DFT results

| crystal | space group | functional | result |
|---|---|---|---|
| SrCo2V2O8 (strontium cobalt vanadate) | I41cd | r2SCAN+U | distance to the next valence band of its spin 0.00 eV |
| Co2ZnB | C2/m | r2SCAN meta-GGA | nearest neighbours (B–B) 1.81 Å; nearest neighbours (Co–B) 1.99 Å; nearest neighbours (Zn–B) 2.44 Å |
| C26H26Br2N4O2 | P-1 | r2SCAN+rVV10 | distance to the next valence band 0.21 eV |
| MgGa2Br8 | C2/m | r2SCAN+rVV10 | energy above hull 7 meV/atom; cohesive energy 2.93 eV/atom; density 3.96 g/cm³ |
| Mo2RhPt5 | Amm2 | r2SCAN meta-GGA | interband ε2 (3 eV) 28; interband ε2 (5 eV) 8.0 |
| Y6SiP2Te3 | C2/m | r2SCAN+rVV10 | electrons per atom (filled shells, Y 4d) 2.0; electrons per atom (filled shells, Si 3p) 3.3; band centre from the Fermi level (filled shells, Si 3p) -1.85 eV; electrons per atom (filled shells, P 3p) 4.0; band centre from the Fermi level (filled shells, P 3p) -3.28 eV; electrons per atom (filled shells, Te 5s) 1.6 |
| Li5SbO5 | C2/m | r2SCAN meta-GGA | hole mass (along c) 0.93 m_e; hole mass (along b) 3.5 m_e; hole mass (normal to the bc plane) 4.4 m_e |
| Hf2Ni3Al | P63/mmc | r2SCAN meta-GGA | interband ε2 (3 eV) 14; interband ε2 (5 eV) 7.9 |
| La7Y | Fm-3m | r2SCAN meta-GGA | interband ε2 (0.5 eV) 107; interband ε2 (0.75 eV) 72; interband ε2 (1 eV) 58; interband ε2 (1.25 eV) 42; interband ε2 (1.5 eV) 30; interband ε2 (2 eV) 21 |
| NbMo14Cr | P4/mmm | r2SCAN meta-GGA | calculated band gap 0.00 eV |
| Ag5ZnF8 | I-4 | r2SCAN meta-GGA | energy above hull 26 meV/atom; cohesive energy 3.12 eV/atom; density 6.90 g/cm³ |
| K2ReF8 (potassium octafluororhenate(VI)) | Pnma | r2SCAN meta-GGA | sizes of spin moments (with spin-orbit coupling, Re) 0.48 μB; net spin moment (with spin-orbit coupling) 0.98 μB per formula unit |